DFT results

formula	symmetry	case	method	remark	result
amorphous Si3N4 with 4.3 NH2 and 4.3 NH per 100 Å² of surface	-	reaction N-H* + SiMe2(C2H4CF3)(NMe2) → N-SiMe2(C2H4CF3)* + HNMe2 (SiMe2(C2H4CF3)(NMe2) = (dimethylamino)dimethyl(3,3,3-trifluoropropyl)silane), 1.16 nm² cell, gas at 10 Pa	transition-state theory on r²SCAN+rVV10	not checked against measurements; its edge-sharing tetrahedra may be unusually reactive; one patch of a glass that a learned potential made; the slab has a lower form	Arrhenius activation energy for product desorption into the gas phase at 250 °C 0.32 eV; base-10 logarithm of the Arrhenius A factor for release of the gaseous product from the surface, in s⁻¹, at 250 °C 16.1; log10 of the rate coefficient for desorption of the gaseous product in s⁻¹ at 250 °C 13.0
InF3(01-12) slab	-	reaction In* + F* + HCOOH(g) → In(HCOO)* + HF(g) at a top In atom (originally bonded to 6 F), 1.17 nm² cell	ωB97M-V//r²SCAN+rVV10	not checked against measurements	energy of reaction for ligand uptake -0.65 eV
substitutional La on the Hf site with a paired O vacancy at the 180° domain boundary on the (100) plane in polar Pca2₁ HfO2	-	with the tetragonal pattern kept and the polar layers in register, charge +1, defect at (0.5, 0, 0.5) and (0.25, -0.25, 0.75) of the non-polar parent's cell, 3-fold O site, one defect per 51 Å² of wall, wall moving with oxygen staying in its cation tetrahedron	LDA on r²SCAN+rVV10 geometries	not checked against measurements; depends on the cell's width	pristine-wall migration barrier for the same area of wall 0.316 eV
bare a-InGaZnO4 surface	-	N atom (bonded to 2 C, and to Zn of the surface) of intact adsorbed pyridine, coverage 0.86 per nm²	r²SCAN ΔSCF on r²SCAN+rVV10 geometries	its lab check passed, but had no case like this; one small patch, and a learned potential made the glass	BE(N 1s) relative to E_vac of the surface prior to adsorption (single-line experimental calibration) 406.03 eV
adsorbed layer of OH on Si-terminated Mo5Si3(110)	-	1.01 nm² cell	RPBE//rev-vdW-DF2	not checked against measurements	average formation energy per adsorbate with respect to H2O and H2 gases, 13.9 adsorbates/nm² -0.32 eV
gaseous Ge(SiH3)3	-	name: tris(silyl)germanium	ωB97M-V without VV10//ωB97X-D3(BJ)	not checked against measurements	mean static electronic polarizability ⟨α⟩ 19.5 Å3
cleavage of the GeH3–NH2 bond in gas-phase GeH3(NH2)	-	-	PBE0-D3(BJ)//ωB97X-D3(BJ)	not checked against measurements	BDE(0 K) 3.43 eV
tungstenite (tungsten disulfide)	P6_3/mmc, #194	Mn_W center	DD-RSH-CAM	less sure for a partly filled d or f shell; this method missed its lab check	(0/-1) level relative to the valence band maximum 0.46 eV; (0/-1) level's depth below the conduction band minimum 1.16 eV
rutile germanium dioxide	-	v_Ge-H_i pair, charge -2, spin 1/2, about Cs symmetry, nucleus: H with 1 O at 0.98 Å, part of the defect, 2.95 Å from the atom with the most spin	r²SCAN on HSE06 geometries	-	¹H isotropic hyperfine coupling constant 0.03 MHz; ¹H dipolar hyperfine coupling T (A∥ = a_iso + 2T) 2.09 MHz; Voronoi atomic spin population ρ -0.001 electrons
Al(CH3)F2 adsorbed on Al-terminated γ-TiAl(110)	-	-	detailed balance with unit sticking on RPBE//rev-vdW-DF2	the same calculation in rev-vdW-DF2 missed its lab check on binding energies	log10 of the desorption rate constant in s⁻¹ at 200 °C 4.3; log10 of the desorption rate constant in s⁻¹ at 300 °C 6.5; log10 of the desorption rate constant in s⁻¹ at 400 °C 8.1
single hafnium adatom on an unsupported perfect monolayer of h-BN	-	at the transition state for passing through	r²SCAN+rVV10	-	d⊥ from the sheet mid-plane 1.29 Å; electrons lost by Hf according to Bader charge analysis 1.87 e; Hirshfeld magnetic moment of Hf 0.79 μB; M_tot 2 μB; shortest Hf–N interatomic distance 1.99 Å; shortest Hf–B interatomic distance 2.28 Å
anatase TiO2 with 1 Si for Ti in 8 formula units	-	(101) film at +2% biaxial strain, space group Cm, the ideal anatase cell's axes	GGA-PBEsol	the same calculation in r2SCAN+rVV10 missed its lab check; r2SCAN+rVV10 missed a lab check of how strain shifts anatase's soft mode	a-axis soft-mode frequency 283 1/cm; soft-mode wavenumber along b 97 1/cm; soft-mode frequency along the c axis 227 1/cm; soft-mode share of the a-axis lattice permittivity 0.29; relative contribution of the soft mode to the lattice dielectric constant along b 0.11; soft-mode fraction of the ionic dielectric constant along c 0.12